Computed values

Q: What does DFT-r2SCAN give for Zr5In3S (space group P63/mcm)?
A: The principal component of the electric field gradient at the indium site is 7.94 ×10²¹ V/m², the EFG asymmetry parameter η at the In site is 0.47, the unsigned quadrupole coupling constant (QCC) of In is 148 MHz, the max. NQR freq. (In) is 24.2 MHz, the principal component of the electric field gradient at the sulfur site is -3.12 ×10²¹ V/m² and the EFG asymmetry parameter η at the S site is 0.00.

Q: What does DFT-r2SCAN give for Ag5Br5F2 (space group C2/m)?
A: The principal component of the electric field gradient at the fluorine site is -3.18 ×10²¹ V/m² and the EFG asymmetry parameter η at the F site is 0.49.

Task: estimate the DFT-r2SCAN result for Sr3Mg7Ag2 (space group R-3m).
Answer: principal component of the electric field gradient at the silver site -3.64 ×10²¹ V/m² and EFG asymmetry parameter η at the Ag site 0.00

Task: estimate the DFT-r2SCAN result for La2CoAu (space group Amm2).
Answer: principal component of the electric field gradient at the cobalt site 7.23 ×10²¹ V/m², EFG asymmetry parameter η at the Co site 0.65, unsigned quadrupole coupling constant (QCC) of Co 73.4 MHz and max. NQR freq. (Co) 15.0 MHz